Simulation summary

compound, symmetry, system, functional, remark, result
MgAl2O4 spinel, Fd-3m, "Bi substituting for Mg, 1 in 8", DFT-LDA, doubtful: it includes the strain energy of another functional's geometry, substitution energy 9.0 eV
TiNi2Cu, Pmmn, -, DFT-LDA, -, "near-Fermi-level density of states (DOS, window half-width ≈ 0.2 eV) 0.548 states/eV per atom"
CaO2, -, "(001)-oriented film, approximately 14 Å thick, with Ba on the outermost Ca sites", HISS, -, calculated bandgap 2.3 eV
tetragonal Mn2FeB2, P4/mbm, -, MACE-MPA-0 (machine-learned potential), -, "elastic stiffness c44 241.2 GPa; Poisson's ratio (Voigt–Reuss–Hill average) 0.185; longitudinal sound velocity vl (polycrystalline) 7.758 km s⁻¹; speed of sound (shear waves, polycrystal) 4.822 km s⁻¹; ΘD (elastic) 782.0 K"
orthorhombic RuCo2Ni3Al6, Pmm2, -, HISS, -, volume 12 Å^3/atom
tetragonal Sc2Pd2Sn, P4/mbm, "(100) surface plane, 7.5-Å-thick slab", r2SCAN meta-GGA, -, γ_surf 1.4 J/m2
rhombohedral TiCoSi4, R-3m, "(11-20) surface plane, 5.4-Å-thick slab", DFT-LDA, doubtful: it includes the strain energy of another functional's geometry, γ_surf 2.0 J/m2
triclinic Sr3AuSn3, P-1, "neutral Au-on-Sn antisite (Au(Sn)) (next to 2 Sn), 28-atom supercell", SOGGA, -, "near-Fermi-level density of states (DOS, window half-width ≈ 0.4 eV) 0.433 states/eV per atom"
Sr2PdCuAs4, -, "(110) film, about 8 Å thick (on the ordered crystal's own axes)", optB88-vdW, -, "near-Fermi-level density of states (DOS, window half-width ≈ 0.2 eV) 0.456 states/eV per atom"
trigonal Cs2PbF6, P-3m1, "(10-10) surface plane, 11.1-Å-thick slab", HSE06 hybrid DFT, -, ionization potential 8.8 eV
tetragonal CaFe2SiP, I4mm, -, DFT (PBEsol), -, E_form -0.8 eV per atom
D019 Mg3Y, P63/mmc, "neutral H at an interstitial site (H(i)), Y-rich limit, 24-atom supercell", DFT (PBEsol), -, defect formation energy -0.6 eV